First-principles data

Zn<sub>7</sub>S<sub>6</sub>Se in R3m, neutral vacancy on the S sublattice (V<sub>S</sub>) (site 2 of 6), 42-atom cell; hybrid DFT (HSE06); theoretical width of the largest electronic gap close to E<sub>F</sub> 2.467 eV; theoretical gap between the highest occupied and lowest unoccupied levels 2.467 eV
TaNb3O10 in P1; HISS; theoretical width of the largest electronic gap close to E<sub>F</sub> 4.556 eV; theoretical gap between the highest occupied and lowest unoccupied levels 4.556 eV
MnNiZn<sub>3</sub>Cd<sub>3</sub> in Amm2; DFT (LDA); DOS within ~0.4 eV of E<sub>F</sub> 0.441 states/eV per atom; spin polarization near the Fermi level -19.23 %; largest atomic spin magnetic moment 3.219 μB
Ti<sub>5</sub>NbC<sub>3</sub>N<sub>3</sub> in P3m1, O replacing N (O<sub>N</sub>) (site 3 of 3), 1 in 12; r²SCAN+D3(BJ)-ATM; ΔE<sub>sub</sub> -1.94 eV